{"compound": "cubic Ba2ZrTiO6", "space_group": "Fm-3m, cubic", "system": "-2.4% strain applied along the [001] axis", "method": "rigid-ion Morse (force field)", "total energy per atom referenced to zero strain [meV per atom]": 5.082, "longitudinal stress in uniaxial tension (+) or compression (−) [GPa]": -5.143}
{"compound": "orthorhombic ZrP2S6", "space_group": "Fdd2, orthorhombic", "system": "+2.4% (100) biaxial strain", "method": "PET-MAD-S 1.6 (machine-learned potential)", "total energy per atom referenced to zero strain [meV per atom]": 3.726, "⟨σ∥⟩ (tension positive) [GPa]": 0.904}
{"compound": "orthorhombic Cd3TeS2", "space_group": "Cmc2_1, orthorhombic", "system": "+1.2% strain applied along the [100] axis", "method": "GGA-PBEsol", "total energy per atom referenced to zero strain [meV per atom]": 0.494, "longitudinal stress in uniaxial tension (+) or compression (−) [GPa]": 0.546}
{"compound": "trigonal GaInAsSb", "space_group": "P3m1, trigonal", "system": "+0.75% (0001) biaxial strain", "method": "GGA-PBE", "total energy per atom referenced to zero strain [meV per atom]": 1.035, "⟨σ∥⟩ (tension positive) [GPa]": 0.730}